Simulation summary

| formula | space group | case | functional | remark | V binding energy (one added atom) [eV] |
|---|---|---|---|---|---|
| PtN2 | Pa-3 | interstitial V | r2SCAN meta-GGA | with the framework broken | -7.58 |